Computed values

## LaAuSi [P63/mmc]
r2SCAN results
interband part of Im ε(ω) at a photon energy of 0.5 eV: 19
interband part of Im ε(ω) at a photon energy of 0.75 eV: 20
interband part of Im ε(ω) at a photon energy of 1 eV: 40
interband part of Im ε(ω) at a photon energy of 1.25 eV: 30
interband part of Im ε(ω) at a photon energy of 1.5 eV: 23
interband part of Im ε(ω) at a photon energy of 2 eV: 11

## NiPdZn2 [P4/mmm, tetragonal]
r2SCAN results
interband part of Im ε(ω) at a photon energy of 0.5 eV: 22
interband part of Im ε(ω) at a photon energy of 0.75 eV: 25
interband part of Im ε(ω) at a photon energy of 1 eV: 19
interband part of Im ε(ω) at a photon energy of 1.25 eV: 17
interband part of Im ε(ω) at a photon energy of 1.5 eV: 16
interband part of Im ε(ω) at a photon energy of 2 eV: 14

## La8Ga2Al [Immm, orthorhombic]
r2SCAN results
interband part of Im ε(ω) at a photon energy of 3 eV: 11
interband part of Im ε(ω) at a photon energy of 5 eV: 5.6

## ordered Ta0.5Nb0.5Au2 [Cmmm, orthorhombic]
r2SCAN results
interband part of Im ε(ω) at a photon energy of 3 eV: 10
interband part of Im ε(ω) at a photon energy of 5 eV: 10

## MgPtZn3 [Cmcm, orthorhombic]
r2SCAN results
interband part of Im ε(ω) at a photon energy of 3 eV: 8.7
interband part of Im ε(ω) at a photon energy of 5 eV: 4.3

## CoPtP [F-43m, cubic]
r2SCAN results
interband part of Im ε(ω) at a photon energy of 3 eV: 13
interband part of Im ε(ω) at a photon energy of 5 eV: 7.5

## Ba2Ca3Rh2 [C2/m, monoclinic]
r2SCAN results
interband part of Im ε(ω) at a photon energy of 3 eV: 9.1
interband part of Im ε(ω) at a photon energy of 5 eV: 2.6

## RhPd2Pt [P4/mmm, tetragonal]
r2SCAN results
interband part of Im ε(ω) at a photon energy of 0.5 eV: 154
interband part of Im ε(ω) at a photon energy of 0.75 eV: 99
interband part of Im ε(ω) at a photon energy of 1 eV: 53
interband part of Im ε(ω) at a photon energy of 1.25 eV: 41
interband part of Im ε(ω) at a photon energy of 1.5 eV: 34
interband part of Im ε(ω) at a photon energy of 2 eV: 22

## La4Pd12Ge [Im-3m, cubic]
r2SCAN results
interband part of Im ε(ω) at a photon energy of 3 eV: 18
interband part of Im ε(ω) at a photon energy of 5 eV: 9.4

## HfPd6Bi [P4/mmm, tetragonal]
r2SCAN results
interband part of Im ε(ω) at a photon energy of 0.5 eV: 32
interband part of Im ε(ω) at a photon energy of 0.75 eV: 32
interband part of Im ε(ω) at a photon energy of 1 eV: 34
interband part of Im ε(ω) at a photon energy of 1.25 eV: 33
interband part of Im ε(ω) at a photon energy of 1.5 eV: 34
interband part of Im ε(ω) at a photon energy of 2 eV: 25

## Ta2NbMo3 [P4/mmm, tetragonal]
r2SCAN results
interband part of Im ε(ω) at a photon energy of 0.5 eV: 50
interband part of Im ε(ω) at a photon energy of 0.75 eV: 33
interband part of Im ε(ω) at a photon energy of 1 eV: 28
interband part of Im ε(ω) at a photon energy of 1.25 eV: 29
interband part of Im ε(ω) at a photon energy of 1.5 eV: 21
interband part of Im ε(ω) at a photon energy of 2 eV: 17

## Ag3Zn3Al2 [C2/m, monoclinic]
r2SCAN results
interband part of Im ε(ω) at a photon energy of 3 eV: 13
interband part of Im ε(ω) at a photon energy of 5 eV: 2.4

## HfZrTi [P63/mmc, hexagonal]
r2SCAN results
interband part of Im ε(ω) at a photon energy of 0.5 eV: 82
interband part of Im ε(ω) at a photon energy of 0.75 eV: 56
interband part of Im ε(ω) at a photon energy of 1 eV: 40
interband part of Im ε(ω) at a photon energy of 1.25 eV: 31
interband part of Im ε(ω) at a photon energy of 1.5 eV: 28
interband part of Im ε(ω) at a photon energy of 2 eV: 26

## La4Cu3Zn [Pmm2, orthorhombic]
r2SCAN results
interband part of Im ε(ω) at a photon energy of 0.5 eV: 54
interband part of Im ε(ω) at a photon energy of 0.75 eV: 44
interband part of Im ε(ω) at a photon energy of 1 eV: 43
interband part of Im ε(ω) at a photon energy of 1.25 eV: 35
interband part of Im ε(ω) at a photon energy of 1.5 eV: 30
interband part of Im ε(ω) at a photon energy of 2 eV: 20

## Sr2AuGe2 [C2/m, monoclinic]
r2SCAN results
interband part of Im ε(ω) at a photon energy of 0.5 eV: 14
interband part of Im ε(ω) at a photon energy of 0.75 eV: 12
interband part of Im ε(ω) at a photon energy of 1 eV: 15
interband part of Im ε(ω) at a photon energy of 1.25 eV: 14
interband part of Im ε(ω) at a photon energy of 1.5 eV: 13
interband part of Im ε(ω) at a photon energy of 2 eV: 11

## ScZr2P3 [Pnma, orthorhombic]
r2SCAN results
interband part of Im ε(ω) at a photon energy of 3 eV: 12
interband part of Im ε(ω) at a photon energy of 5 eV: 9.6

## Zr2CuGa2 [C2/m, monoclinic]
r2SCAN results
interband part of Im ε(ω) at a photon energy of 0.5 eV: 41
interband part of Im ε(ω) at a photon energy of 0.75 eV: 44
interband part of Im ε(ω) at a photon energy of 1 eV: 35
interband part of Im ε(ω) at a photon energy of 1.25 eV: 29
interband part of Im ε(ω) at a photon energy of 1.5 eV: 22
interband part of Im ε(ω) at a photon energy of 2 eV: 15

## MgCo3Si7 [R-3c, rhombohedral]
r2SCAN results
interband part of Im ε(ω) at a photon energy of 3 eV: 21
interband part of Im ε(ω) at a photon energy of 5 eV: 18

## Ba3Rh8B6 [Fmmm, orthorhombic]
r2SCAN results
interband part of Im ε(ω) at a photon energy of 3 eV: 12
interband part of Im ε(ω) at a photon energy of 5 eV: 7.7

## Ca4RhCu [C2/c]
r2SCAN results
interband part of Im ε(ω) at a photon energy of 3 eV: 5.7
interband part of Im ε(ω) at a photon energy of 5 eV: 3.2

## NbAl [P4/mmm, tetragonal]
r2SCAN results
interband part of Im ε(ω) at a photon energy of 3 eV: 16
interband part of Im ε(ω) at a photon energy of 5 eV: 7.7

## MgPd4 [I4/m, tetragonal]
r2SCAN results
interband part of Im ε(ω) at a photon energy of 3 eV: 11
interband part of Im ε(ω) at a photon energy of 5 eV: 5.6

## LaScSn6 [P4/mmm, tetragonal]
r2SCAN results
interband part of Im ε(ω) at a photon energy of 0.5 eV: 107
interband part of Im ε(ω) at a photon energy of 0.75 eV: 61
interband part of Im ε(ω) at a photon energy of 1 eV: 45
interband part of Im ε(ω) at a photon energy of 1.25 eV: 40
interband part of Im ε(ω) at a photon energy of 1.5 eV: 34
interband part of Im ε(ω) at a photon energy of 2 eV: 24

## Ti2W3As4 [Cm]
r2SCAN results
interband part of Im ε(ω) at a photon energy of 3 eV: 15
interband part of Im ε(ω) at a photon energy of 5 eV: 12

## CoNi2IrAl4 [R-3m, rhombohedral]
r2SCAN results
interband part of Im ε(ω) at a photon energy of 3 eV: 11
interband part of Im ε(ω) at a photon energy of 5 eV: 7.7

## CaYIr [F-43m, cubic]
r2SCAN results
interband part of Im ε(ω) at a photon energy of 0.5 eV: 49
interband part of Im ε(ω) at a photon energy of 0.75 eV: 34
interband part of Im ε(ω) at a photon energy of 1 eV: 30
interband part of Im ε(ω) at a photon energy of 1.25 eV: 32
interband part of Im ε(ω) at a photon energy of 1.5 eV: 33
interband part of Im ε(ω) at a photon energy of 2 eV: 10

## Sc3HfAl8 [P3m1, trigonal]
r2SCAN results
interband part of Im ε(ω) at a photon energy of 3 eV: 18
interband part of Im ε(ω) at a photon energy of 5 eV: 9.3

## La3Zn [Immm, orthorhombic]
r2SCAN results
interband part of Im ε(ω) at a photon energy of 3 eV: 8.6
interband part of Im ε(ω) at a photon energy of 5 eV: 4.1

## CoAl3 [P63/mmc]
r2SCAN results
interband part of Im ε(ω) at a photon energy of 0.5 eV: 7.9
interband part of Im ε(ω) at a photon energy of 0.75 eV: 8.4
interband part of Im ε(ω) at a photon energy of 1 eV: 5.0
interband part of Im ε(ω) at a photon energy of 1.25 eV: 5.3
interband part of Im ε(ω) at a photon energy of 1.5 eV: 10
interband part of Im ε(ω) at a photon energy of 2 eV: 21

## Ca5AuSn4 [P4/mmm, tetragonal]
r2SCAN results
interband part of Im ε(ω) at a photon energy of 0.5 eV: 41
interband part of Im ε(ω) at a photon energy of 0.75 eV: 29
interband part of Im ε(ω) at a photon energy of 1 eV: 21
interband part of Im ε(ω) at a photon energy of 1.25 eV: 22
interband part of Im ε(ω) at a photon energy of 1.5 eV: 13
interband part of Im ε(ω) at a photon energy of 2 eV: 9.3

## Ba2ZnSn7 [P-4m2, tetragonal]
r2SCAN results
interband part of Im ε(ω) at a photon energy of 3 eV: 15
interband part of Im ε(ω) at a photon energy of 5 eV: 5.3

## Ca2RhAu [P4/mmm, tetragonal]
r2SCAN results
interband part of Im ε(ω) at a photon energy of 0.5 eV: 70
interband part of Im ε(ω) at a photon energy of 0.75 eV: 83
interband part of Im ε(ω) at a photon energy of 1 eV: 45
interband part of Im ε(ω) at a photon energy of 1.25 eV: 33
interband part of Im ε(ω) at a photon energy of 1.5 eV: 17
interband part of Im ε(ω) at a photon energy of 2 eV: 10